First-principles data

When the MoO₃/Mo(111) adsorption system is calculated with rev-vdW-DF2 (remark: this method missed its lab check on binding energies), the harmonic ΔG_ads at 200 °C, 10 Pa is -6.31 eV, the harmonic ΔG_ads at 300 °C, 10 Pa is -6.02 eV and the harmonic ΔG_ads at 400 °C, 10 Pa is -5.74 eV.
When Ru(EtCp)(dmpd) adsorbed on Ru(10-15) (dmpd: 2,4-dimethylpentadienyl) is calculated with r2SCAN+rVV10//rev-vdW-DF2 (remark: the same calculation in rev-vdW-DF2 missed its lab check on binding energies), the harmonic ΔG_ads at 200 °C, 10 Pa is -3.40 eV, the harmonic ΔG_ads at 300 °C, 10 Pa is -3.12 eV and the harmonic ΔG_ads at 400 °C, 10 Pa is -2.84 eV.